Simulation summary

CuAuHg$_2$ [P4/mmm] was studied in DFT (PBEsol) (remark: doubtful: the cell and its end members may not have kept one structure), where its mixing energy relative to Au$_3$Cu and Hg$_3$Cu in the Pm$\bar{3}$m structure equals -10.08 meV atom⁻¹.